Calculations on Sc$_4$PdAg in Cmmm, orthorhombic with MACE-MPA-0 (machine-learned potential) (remark: without LO-TO splitting) yield a highest Γ-point phonon frequency of 175 1/cm.

Calculations on MgHg$_2$Cd$_2$S$_5$ in Imm2, orthorhombic with r2SCAN meta-GGA yield a cell volume per atom of 25.1 A^3/atom.

Calculations on InGaSbN in P4/nmm, tetragonal with r2SCAN+SOC yield a density of states within about 0.2 eV of the Fermi energy of 0.223 states/eV per atom.

Experimentally, unstrained Bi2O3 (α, monoclinic, P21/c) has a band gap of 2.8 eV. With evGW@r2SCAN, we obtain for HP-bismuth oxide in P31c, trigonal (biaxial ε$_∥$ = +1.6%, (0001) plane) a theoretical energy band gap of 2.61 eV.

Calculations on Ga$_4$PAs$_2$Sb in I-4, tetragonal (ε_[110] = -2%, uniaxial) with HSE06 hybrid DFT yield a theoretical energy band gap of 1.10 eV.

With PET-MAD-S 1.6 (machine-learned potential), we obtain for RbSnTe$_2$F in P2$_1$/m, monoclinic a lowest zone-centre optic mode frequency (negative when imaginary) of 43.71 1/cm.

Calculations on Cd4MgSeTe4 in I-4m2 with r2SCAN+rVV10+SOC yield a cell volume per atom of 33.0 A^3/atom.

With TM, we obtain for NiAs-type SnCu a ΔH$_f$ of -0.09 eV atom⁻¹.